{"formula": "trigonal CaF6Mn", "sg": "P312", "case": "neutral native manganese interstitial, 24-atom supercell", "xc": "mBJ", "total spin moment per cell [Bohr magnetons]": 16, "maximum site-projected spin moment [Bohr magnetons]": 4.321}